At the DFT-HSE06 level, the P21/c monoclinic phase of HfO2 with Gd dopants at 6.25% of cation sites and charge-neutralizing O vacancies at 1.56% of sites (unstressed, disorder represented by a single Hf30Gd2O63 quasirandom cell) (remark: not checked against measurements) shows a min(apc, bpc, cpc) of 5.166 angstrom, a median of the three pseudocubic lattice parameters of 5.188 angstrom and a longest pseudocubic lattice parameter of 5.331 angstrom.

According to r2SCAN with semicore states, the 24 Ga atoms in InGaZnO4 (amorphous, low density, 4.75 g/cm³) (quenched structure 5, no defects) (remark: such values missed their lab check; a learned potential made the glass) has an average magnitude of the ⁷¹Ga quadrupole coupling constant C_Q over all Ga atoms of 18.1 MHz, a mean absolute ⁷¹Ga C_Q of the 20 GaO4 sites of 19.1 MHz and a mean absolute ⁷¹Ga C_Q of the 4 GaO5 sites of 13.3 MHz.

According to r2SCAN + T-matrix and Boltzmann transport, Al on Sn's site in rutile SnO2 (P42/mnm) (charge -1, no free-carrier scattering, 1e20 defects/cm³) (remark: this method missed its lab check on dopants that give free carriers; the defect's scattering is probably a little low) has an in-plane (⊥ c) lattice thermal conductivity at 300 K of 34.1 W/m·K and a c-axis lattice thermal conductivity κL at 300 K of 47.8 W/m·K.

According to LAK on r2SCAN geometries, an O atom (neighbours Zn at 1.94 Å (which has 4 O), Zn at 1.96 Å (4 O), Zn at 2.04 Å (4 O), Zn at 2.05 Å (4 O); H at 2.23 Å; 2.23 Å from the defect) at interstitial H (charge 0; as H on metal; nearest metals Zn at 1.7 Å, In at 2.1 Å, Zn at 2.4 Å, Zn at 2.9 Å and In at 3.0 Å) in indium zinc oxide (amorphous, 1 In per 1 Zn) (remark: a learned potential made the glass; the structure isn't a minimum in HSE06; this form is never the stable one in HSE06) has a s contribution to the local spin moment in the PAW sphere of 0.006 electrons and a p-orbital spin population in the atom's PAW sphere of 0.125 electrons.